Simulation summary

orthorhombic SrYLiSe₃ [Cmcm]
functional: r2SCAN meta-GGA
remark: without LO-TO splitting
highest optical phonon frequency at Γ: 413 cm⁻¹

tetragonal BaSr₂CaZn [P4/mmm]
functional: DFT (PBEsol)
remark: without LO-TO splitting
highest optical phonon frequency at Γ: 196 cm⁻¹